Computed values

## diplatinum silicide (I4/mmm), sheared along [100] on (010), cell otherwise free to relax
r2SCAN results
shortest Pt-Pt distance (among the unstrained crystal's neighbours, at the highest stress): 2.74 Å
longest Pt-Pt distance (among the unstrained crystal's neighbours, at the highest stress): 2.97 Å
shortest Pt-Si distance (among the unstrained crystal's neighbours, at the highest stress): 2.47 Å
longest Pt-Si distance (among the unstrained crystal's neighbours, at the highest stress): 2.48 Å